Relaxed structures from a DFT study of the reaction Cu(hfac)(cod)* → Cu(CF3C(O)CC(CF3)O)(cod)* + H* on Al-terminated θ-CuAl2(001) precovered with 3.8 C2H5 per nm²

They can include metastable forms and reference structures, such as a clean host or a free molecule. Learned potentials proposed many of the starting structures, and made any amorphous part.

A slab (Al80C14Cu30H35), relaxed in rev-vdW-DF2 with the first 60 atoms held:
159
Lattice="13.5152 0 0 0 13.5152 0 0 0 27.5" pbc="T T F"
Al 2.275 0.068 6
Al 5.474 0.428 6
Al 13.447 2.275 6
Al 3.131 2.635 6
Al 7.681 2.771 6
Al 10.88 3.131 6
Al 5.338 4.978 6
Al 8.537 5.338 6
Al 13.087 5.474 6
Al 2.771 5.834 6
Al 10.744 7.681 6
Al 0.428 8.041 6
Al 4.978 8.177 6
Al 8.177 8.537 6
Al 2.635 10.384 6
Al 5.834 10.744 6
Al 10.384 10.88 6
Al 0.068 11.24 6
Al 8.041 13.087 6
Al 11.24 13.447 6
Cu 0 0 7.218
Cu 9.461 1.352 7.218
Cu 5.406 2.703 7.218
Cu 1.352 4.055 7.218
Cu 10.812 5.406 7.218
Cu 6.758 6.758 7.218
Cu 2.703 8.109 7.218
Cu 12.164 9.461 7.218
Cu 8.109 10.812 7.218
Cu 4.055 12.164 7.218
Al 3.987 0.924 8.435
Al 7.186 1.284 8.435
Al 11.736 1.419 8.435
Al 1.419 1.779 8.435
Al 9.393 3.627 8.435
Al 12.591 3.987 8.435
Al 3.627 4.122 8.435
Al 6.826 4.482 8.435
Al 1.284 6.33 8.435
Al 4.482 6.69 8.435
Al 9.033 6.826 8.435
Al 12.232 7.186 8.435
Al 6.69 9.033 8.435
Al 9.889 9.393 8.435
Al 0.924 9.529 8.435
Al 4.122 9.889 8.435
Al 12.096 11.736 8.435
Al 1.779 12.096 8.435
Al 6.33 12.232 8.435
Al 9.529 12.591 8.435
Cu 0 0 9.653
Cu 9.461 1.352 9.653
Cu 5.406 2.703 9.653
Cu 1.352 4.055 9.653
Cu 10.812 5.406 9.653
Cu 6.758 6.758 9.653
Cu 2.703 8.109 9.653
Cu 12.164 9.461 9.653
Cu 8.109 10.812 9.653
Cu 4.055 12.164 9.653
Al 8.535 5.283 10.714
Al 0.416 7.94 10.705
Al 2.284 0.159 10.769
Al 5.535 0.424 10.779
Al 13.406 2.303 10.777
Al 7.709 2.788 10.779
Al 5.3 4.975 10.786
Al 4.971 8.171 10.812
Al 8.213 8.529 10.824
Al 2.575 10.391 10.762
Al 5.831 10.717 10.782
Al 10.409 10.947 10.843
Al 0.014 11.244 10.832
Al 8.106 13.075 10.843
Al 3.138 2.723 10.911
Al 10.852 3.15 10.879
Al 13.095 5.386 10.877
Al 2.731 5.822 10.868
Al 10.774 7.645 10.868
Al 11.229 13.442 10.911
Cu 9.483 1.376 12.147
Cu 5.388 2.743 12.129
Cu 6.769 6.768 12.114
Cu 2.729 8.055 12.094
Cu 12.145 9.446 12.14
Cu 4.054 12.175 12.091
Cu 13.485 13.475 12.143
Cu 1.378 4.108 12.213
Cu 10.885 5.365 12.19
Cu 8.143 10.816 12.155
Al 12.613 7.109 12.95
Al 3.883 0.938 13.019
Al 7.144 1.314 13.033
Al 11.862 1.664 13.005
Al 7.066 4.428 12.954
Al 4.465 6.421 12.965
Al 9.027 6.659 13.028
Al 6.527 9.079 13.01
Al 9.85 9.242 12.982
Al 0.98 9.446 13.005
Al 1.814 12.017 13.011
Al 6.3 12.294 13.034
Al 1.367 1.788 13.087
Al 4.06 9.899 13.094
Al 9.649 3.55 13.531
Al 12.643 11.499 13.479
Al 9.029 12.794 13.462
Al 3.577 3.872 13.559
Al 12.755 4.244 13.574
Al 1.653 6.306 13.604
C 9.395 8.038 14.751
H 8.713 7.191 15.025
H 8.747 8.882 15.064
H 11.247 7.059 15.39
C 9.483 3.282 15.529
C 3.787 3.487 15.535
H 11.285 8.825 15.544
C 12.492 11.487 15.479
C 9.261 12.852 15.454
H 8.717 2.488 15.617
C 12.82 4.428 15.583
C 2.065 6.673 15.56
H 3.137 6.934 15.62
C 10.638 7.941 15.647
H 1.364 8.752 15.616
H 8.678 0.229 15.744
H 3.776 2.395 15.694
H 5.965 3.667 15.659
H 10.306 13.092 15.704
H 13.05 10.582 15.783
H 11.448 11.311 15.779
H 12.525 0.122 15.891
H 10.408 2.853 15.946
H 11.797 4.669 15.913
H 8.108 4.939 15.933
H 13.437 5.297 15.851
H 0.606 12.882 15.928
H 0.814 2.878 15.966
H 5.103 5.185 15.988
H 9.372 10.738 16.021
H 7.722 11.385 15.986
H 12.66 2.316 16.134
H 2.897 3.881 16.055
C 5.061 4.091 16.131
H 1.947 5.752 16.153
H 0.15 7.573 16.152
C 1.229 7.801 16.169
C 8.767 11.634 16.236
C 13.06 12.72 16.184
C 13.323 3.178 16.309
C 9.042 4.506 16.334
H 9.805 5.301 16.321
H 10.359 7.85 16.709
H 5.146 3.9 17.215
H 1.506 8.009 17.217
H 8.814 11.796 17.326
H 12.996 12.638 17.282
H 13.387 3.325 17.401
H 8.852 4.263 17.394
